At the DFT (PBEsol) level, Na4TiP2O9 [Cmme] shows a computed E_g of 2.9 eV.

According to rSCAN, trigonal Se [P3121] has a computed E_g of 1.2 eV. When it is measured, the band gap is 1.86 eV.